{"compound": "GaAlAs2", "space_group": "P-4m2", "system": "+1.8% shear strain between [100] and [001]", "method": "PET-OMat-S+D3(BJ) (machine-learned potential)", "energy relative to the unstrained structure [meV/atom]": 1.226, "shearing stress [GPa]": 0.949}
{"compound": "Ag6 Bi1 Ni3 Sn2", "space_group": "P3m1", "system": "on the lattice of Ni3Cu6Sn2Bi", "method": "HSE03", "calculated energy gap [eV]": 0.00}
{"compound": "C38H22", "space_group": "P2_1/c", "method": "r²SCAN", "remark": "doubtful: the result may have an error that comes from the set-up or the analysis", "conduction-band effective mass [m0]": 3.26}
{"compound": "Ni2 Np1 Si2", "space_group": "I4/mmm", "system": "+2.25% biaxial strain in the (110) plane", "method": "PBEsol+SOC", "remark": "doubtful: the average over energy may be far from the value at the Fermi level itself, and can even change the other way", "D(E) averaged from about 0.4 eV below to about 0.4 eV above E_F [states/eV per atom]": 1.478}